Crystal, Case, Functional, Remark, Oxygen-17 quadrupolar coupling C_Q [MHz]
amorphous InGaZnO4, "O atom (bonded to 2 In and 1 Ga; 3.59 Å from the defect) at an O vacancy holding two H (charge +2; as one H on metal and a hydroxyl; the missing O was bonded to 3 In and 1 Zn; nearest metals In at 1.8 Å, Zn at 2.0 Å, In at 2.4 Å, In at 2.6 Å and Ga at 3.5 Å)", HSE06 on r²SCAN geometries, such values missed their lab check; a learned potential made the glass; includes a lasting rearrangement of the glass, 6.02